formula, case, functional, remark, result
ferroelectric orthorhombic HfO2, "(C_O + H_i) complex, charge 0, spin 1/2, on the O site with 3 Hf at a mean 2.10 Å, about C1 symmetry, nucleus: O with 4 Hf at 2.14 to 2.28 Å and 1 H at 2.34 Å, 2.73 Å from the atom with the most spin", HSE06, this charge is never the stable one; the electron may be partly the host's own, l = 1 component of the spin population in the atom's PAW sphere 0.015 electrons
a-Ga-Zn-O (cation ratio Ga:Zn = 1:1), "Ga atom (neighbours O at 1.83, 1.85, 1.86 and 1.98 Å; nearest metal Zn at 3.01 Å; 3.7 Å from the defect) at interstitial H (charge +1; as a hydroxyl; nearest metals Ga at 2.4 Å, Zn at 2.4 Å, Ga at 3.0 Å, Zn at 3.1 Å and Zn at 3.5 Å)", r2SCAN, "not checked against measurements; a learned potential made the glass; without the cell's charged background, about 0.2 eV higher per unit of positive charge; with the core hole its sign may differ", Ga 1s BE shift (initial state only) vs. mean Ga BE of the defect-free film 0.34 eV; initial-state Ga 1s core-level binding energy shift relative to the same atom in the defect-free structure 0.32 eV
polar orthorhombic (Pca21) HfO2 with Ce on 12.5% of the cation sites, "clamped to the polar phase's (111) plane at -2% biaxial strain, in its own lowest orientation, one quasi-random Hf28Ce4O64 cell", PBEsol, not checked against measurements, smallest pseudocubic lattice constant 5.050 angstrom; intermediate pseudo-cubic cell parameter 5.076 angstrom; largest of the three pseudocubic cell lengths 5.216 angstrom
gaseous ScHEt2, name: diethylhydridoscandium, binary-encounter-Bethe (BEB) theory on G0W0 levels//ωB97X-D3(BJ), not checked against measurements, 10 eV total electron ionisation (EI) cross-section 0.616 Å²; 12 eV total electron ionisation (EI) cross-section 1.72 Å²; 15 eV total electron ionisation (EI) cross-section 3.74 Å²; 20 eV total electron ionisation (EI) cross-section 7.66 Å²; 30 eV total electron ionisation (EI) cross-section 12.9 Å²; 50 eV total electron ionisation (EI) cross-section 16.8 Å²